Q: What does r2SCAN+rVV10 give for Sc/Cl co-substituted anatase TiO2 with 1 Sc on the Ti sublattice and 1 Cl on the O sublattice per 16 f.u. (unstressed, most stable arrangement identified, Pm space group) (remark: not checked against measurements)?
A: The effective coordination number of Sc is 5.9, the largest displacement of Sc from its ideal site is 0.08 Å, the largest displacement of O from its ideal site is 0.36 Å and the largest displacement of Cl from its ideal site is 0.89 Å.

Q: What does r2SCAN+rVV10 give for GdScO3 crystallized in a perovskite lattice ((111)-oriented film under -2% biaxial strain, space group P21/c) (remark: not checked against measurements)?
A: The effective coordination number of Sc is 6, the largest displacement of Sc from its ideal site is 0.00 Å and the largest displacement of O from its ideal site is 0.74 Å.

Q: What does r2SCAN+rVV10 give for tetragonal (P42/nmc) ZrO2 with Sc on 12.5% of the cation sites and compensating vacancies on 3.12% of the O sites (clamped to the polar phase's (001) plane at -2% biaxial strain, in its own lowest orientation, one quasi-random Zr28Sc4O62 cell)?
A: The effective coordination number of Sc is 6.3, the mean bond length of Sc is 2.144 Å, the effective coordination number of Zr is 6.8, the mean bond length of Zr is 2.152 Å, the effective coordination number of O is 3.5 and the mean bond length of O is 2.151 Å.

Task: estimate the r2SCAN+rVV10 result for Sc-doped monoclinic Hf0.25Zr0.75O2 (P21/c) with Sc on 12.5% of cation sites and charge-compensating vacancies on 3.12% of O sites (zero stress, one Zr21Hf7Sc4O62 special quasirandom structure (SQS)).
Answer: effective coordination number of Sc 6.2, mean bond length of Sc 2.123 Å, effective coordination number of Zr 6.6, mean bond length of Zr 2.135 Å, effective coordination number of Hf 6.5 and mean bond length of Hf 2.117 Å